{"formula": "Si", "case": "Cr_Si defect, charge 0, spin 1, about Td symmetry, nucleus: Si with 3 Si at 2.35 Å and 1 Cr at 2.44 Å, 2.44 Å from the atom with the most spin, mean of 4 alike", "xc": "DD-PBE0 on HSE06 geometries", "remark": "may be spin-contaminated; the isotropic part lacks core polarization", "isotropic ²⁹Si hyperfine coupling a [MHz]": 65.4, "axial ²⁹Si hyperfine coupling b (A∥ = a + 2b) [MHz]": 8.56}